Computed values

Co7Ir [Fm-3m] / r2SCAN + SOC / orbital moment μL of Ir for spins parallel to the a axis: 0.094 μ_B
PtNi₅Sc₆ [#65] / r2SCAN / abs. cross section per particle volume (small sphere in water, 400–700 nm): 22 μm²/μm³ / abs. cross section per particle volume (small sphere in water, 700–1350 nm): 8.7 μm²/μm³
Rh₅Sr₂B₂ [#166] / r2SCAN / stiffness matrix element C11: 237 GPa / stiffness matrix element C12: 90.4 GPa / stiffness matrix element C13: 84.5 GPa / stiffness matrix element C33: 231 GPa / stiffness matrix element C44: 37.9 GPa / stiffness matrix element C14: 1.2 GPa
Y₃PrS₆ [#11] / r2SCAN / stiffness matrix element C46: -0.1 GPa
Pu₂MnBa₃O₉ [#150] / r2SCAN+U / n(Pu 5f) per atom summed over filled states: 4.7 / occupied Pu 5f band center relative to the valence band maximum: -2.16 eV / n(O 2p) per atom summed over filled states: 4.9 / occupied O 2p band center relative to the valence band maximum: -3.04 eV
ZnNi₃CaC [#191] / r2SCAN / average QTAIM atomic volume of Ca: 12.6 Å³ / average QTAIM atomic volume of Ni: 13.1 Å³ / average QTAIM atomic volume of Zn: 14.9 Å³ / average QTAIM atomic volume of C: 8.6 Å³
ThMgIr2H6 [R-3m] / HSE06 / computed smallest direct gap: 1.94 eV / computed band-gap energy (incl. SOC): 0.73 eV / computed minimum vertical band gap in the presence of SOC: 1.49 eV
C₂H₁₀As₂N₂O₄ [#15] / r2SCAN+rVV10 / zz component of the N electric-field-gradient tensor in its principal axis system: 3.40 ×10²¹ V/m² / N-site field-gradient asymmetry parameter: 0.30 / abs(CQ) for N: 1.68 MHz / highest NQR transition frequency for N: 1.39 MHz
GaY₄SiN [#63] / r2SCAN / n(Y 4d) per atom summed over filled states: 1.8 / occupied Y 4d band center relative to the Fermi level: -2.47 eV / n(Ga 4s) per atom summed over filled states: 1.2 / occupied Ga 4s band center relative to the Fermi level: -6.21 eV / n(Ga 4p) per atom summed over filled states: 2.7 / occupied Ga 4p band center relative to the Fermi level: -1.42 eV
CuLaCaTe₂Se [#63] / r2SCAN+rVV10 / stiffness matrix element C44: 13.0 GPa / stiffness matrix element C55: 24.7 GPa / stiffness matrix element C66: 31.9 GPa
In₂Cu₂Pd₂TiHf [#115] / r2SCAN / ε″ (interband, 0.5 eV): 18 / ε″ (interband, 0.75 eV): 26 / ε″ (interband, 1 eV): 37 / ε″ (interband, 1.25 eV): 35 / ε″ (interband, 1.5 eV): 20 / ε″ (interband, 2 eV): 14
MnVB₂ [#38] / r2SCAN / average volume per atom: 8.8 A^3/atom